First-principles data

Compound; Space group; Case; Functional; Result
Cr0.278V0.722Si2; P6222; chemically disordered alloy; DFT (r2SCAN); "alloy mixing energy E_mix 9.2 meV/atom; Ω (regular solution model) 0.138 eV per shared site; total spin moment per atom 0.04 Bohr magnetons per atom; crystal density 4.85 g/cm3; departure of the cell volume from Vegard's law (positive if larger) 0.2 %"
α-aluminum(III) oxide; R-3c; defect pair of C at the Al position and Zn at the Al position (C(Al)–Zn(Al)); PBE0; "transition level ε(+3/+2) measured from the VBM 0.58 eV; transition level ε(+2/+1) measured from the VBM 0.93 eV; transition level ε(+1/0) measured from the VBM 1.46 eV; transition level ε(0/-1) measured from the VBM 5.58 eV; transition level ε(-1/-2) measured from the VBM 5.82 eV"